## Ba1 K2 S4 Th1 (P2/m)
r2SCAN + SOC results
valence-band spin splitting: 0.00 meV
valence-band spin-splitting coefficient α: 0.00 eV Å
spin-splitting energy ΔE (CB): 0.00 meV
spin-splitting strength α in the conduction band: 0.00 eV Å